| formula | symmetry | system | theory | remark | result |
|---|---|---|---|---|---|
| cubic yttrium oxide | Ia-3 | Cu replacing Y, charge +1, spin 1/2, on the Y site with 6 O at a mean 2.28 Å, about C1 symmetry, nucleus: O with 1 Cu at 1.90 Å and 3 Y at 2.29 to 2.41 Å, 3.09 Å from the atom with the most spin | r2SCAN on HSE06 geometries | in a test radical the isotropic part was over 25% off the all-electron value | isotropic ¹⁷O hyperfine coupling a -3.25 MHz; axial ¹⁷O hyperfine coupling b (A∥ = a + 2b) -3.85 MHz |
| alpha-Al2O3 | R-3c | La on Al's site next to interstitial Cu, charge 0, spin 1/2, about C1 symmetry, nucleus: O with 4 Al at 1.87 to 2.09 Å, 3.32 Å from the atom with the most spin | DD-PBE0 on HSE06 geometries | this charge is never the stable one | isotropic ¹⁷O hyperfine coupling a -35.7 MHz; axial ¹⁷O hyperfine coupling b (A∥ = a + 2b) -3.21 MHz; quadrupole coupling eQVzz/h of ¹⁷O 1.67 MHz; net spin on the atom (in its Voronoi cell) 0.029 electrons |
| monoclinic hafnium oxide | - | complex of S replacing O and the Hf vacancy, charge -1, spin 1/2, on the O site with 3 Hf at a mean 2.08 Å, about C1 symmetry, nucleus: O with 1 S at 1.61 Å and 2 Hf at 2.12 to 2.32 Å, 1.61 Å from the atom with the most spin | HSE06 | this charge is never the stable one | isotropic ¹⁷O hyperfine coupling a -10.4 MHz; axial ¹⁷O hyperfine coupling b (A∥ = a + 2b) -16.6 MHz; quadrupole coupling eQVzz/h of ¹⁷O -9.50 MHz; field-gradient asymmetry η 0.21; net spin on the atom (in its Voronoi cell) 0.095 electrons; net s spin on the atom (in its PAW sphere) 0.002 electrons |
| m-zirconia | - | complex of Ti replacing Zr and the O vacancy, charge 0, spin 1, on the O site with 3 Zr at a mean 2.09 Å, about C1 symmetry, nucleus: O with 2 Zr at 2.03 to 2.09 Å and 1 Ti at 2.04 Å, 2.04 Å from the atom with the most spin | r2SCAN on HSE06 geometries | in a test radical the isotropic part was over 25% off the all-electron value | isotropic ¹⁷O hyperfine coupling a 1.82 MHz; axial ¹⁷O hyperfine coupling b (A∥ = a + 2b) -1.60 MHz |
| HfSiO4 | I41/amd | P on Si's site next to Ti on Hf's site, charge -1, spin 1, about Cs symmetry, nucleus: O with 1 Si at 1.61 Å, 1 Hf at 2.13 Å and 1 Ti at 2.22 Å, 2.22 Å from the atom with the most spin | HSE06 | - | isotropic ¹⁷O hyperfine coupling a 3.41 MHz; axial ¹⁷O hyperfine coupling b (A∥ = a + 2b) 0.23 MHz; quadrupole coupling eQVzz/h of ¹⁷O -2.99 MHz; field-gradient asymmetry η 0.68; net spin on the atom (in its Voronoi cell) 0.031 electrons; net s spin on the atom (in its PAW sphere) -0.001 electrons |
| α-quartz SiO2 | P3221 | Ge on Si's site next to S on O's site, charge +1, spin 1/2, about C1 symmetry, nucleus: O with 2 Si at 1.62 Å, 3.31 Å from the atom with the most spin | HSE06 | - | isotropic ¹⁷O hyperfine coupling a -5.05 MHz; axial ¹⁷O hyperfine coupling b (A∥ = a + 2b) -2.02 MHz; quadrupole coupling eQVzz/h of ¹⁷O -5.27 MHz; field-gradient asymmetry η 0.38; net spin on the atom (in its Voronoi cell) 0.014 electrons; net s spin on the atom (in its PAW sphere) 0.001 electrons |
| HZO | Pc | complex of La replacing Hf and Y replacing Zr, polar orthorhombic phase, Hf and Zr in alternate (001) planes, charge -1, spin 1/2, about C1 symmetry, nucleus: O with 1 Hf at 2.02 Å, 1 Zr at 2.15 Å, 1 O at 2.28 Å and 1 La at 2.53 Å, 2.28 Å from the atom with the most spin | DD-PBE0 on HSE06 geometries | this charge is never the stable one; the defect's images may have set the spin's place | isotropic ¹⁷O hyperfine coupling a -43.7 MHz; axial ¹⁷O hyperfine coupling b (A∥ = a + 2b) -64.9 MHz; quadrupole coupling eQVzz/h of ¹⁷O -6.56 MHz; net spin on the atom (in its Voronoi cell) 0.404 electrons |
| IGZO | P2/m | Tc replacing Ga, Ga and Zn ordered in rows, charge +1, spin 3/2, about Cs symmetry, nucleus: O with 1 Ga at 1.87 Å, 1 Tc at 1.96 Å and 1 Zn at 2.05 Å, 1.96 Å from the atom with the most spin, mean of 2 alike | r2SCAN on HSE06 geometries | in a test radical the isotropic part was over 25% off the all-electron value | isotropic ¹⁷O hyperfine coupling a -20.9 MHz; axial ¹⁷O hyperfine coupling b (A∥ = a + 2b) 3.98 MHz |
| MgO | Fm-3m | Os on Mg's site, charge +2, spin 1, about D4h symmetry, nucleus: O with 6 Mg at 2.05 to 2.13 Å, 4.68 Å from the atom with the most spin, mean of 16 alike | PBEsol on HSE06 geometries | - | isotropic ¹⁷O hyperfine coupling a -0.26 MHz; axial ¹⁷O hyperfine coupling b (A∥ = a + 2b) -0.23 MHz; quadrupole coupling eQVzz/h of ¹⁷O -0.23 MHz; net spin on the atom (in its Voronoi cell) 0.002 electrons |
| β-gallium oxide | C2/m | complex of Fe replacing Ga and Zr replacing Ga, charge +1, spin 5/2, on the Ga site with 6 O at a mean 2.00 Å and the Ga site with 6 O at a mean 2.00 Å, about C1 symmetry, nucleus: O with 1 Ga at 1.85 Å, 1 Fe at 2.01 Å and 1 Zr at 2.01 Å, 2.01 Å from the atom with the most spin | PBEsol on HSE06 geometries | - | isotropic ¹⁷O hyperfine coupling a -12.1 MHz; axial ¹⁷O hyperfine coupling b (A∥ = a + 2b) -1.83 MHz; quadrupole coupling eQVzz/h of ¹⁷O -3.68 MHz; net spin on the atom (in its Voronoi cell) 0.129 electrons |
| rutile titanium dioxide | P42/mnm | Fe replacing Ti, charge -1, spin 5/2, about D2h symmetry, nucleus: O with 3 Ti at 1.95 to 1.98 Å, 4.52 Å from the atom with the most spin, mean of 2 alike | DD-PBE0 on HSE06 geometries | - | isotropic ¹⁷O hyperfine coupling a -0.26 MHz; axial ¹⁷O hyperfine coupling b (A∥ = a + 2b) -0.18 MHz; quadrupole coupling eQVzz/h of ¹⁷O 1.40 MHz; net spin on the atom (in its Voronoi cell) 0.003 electrons |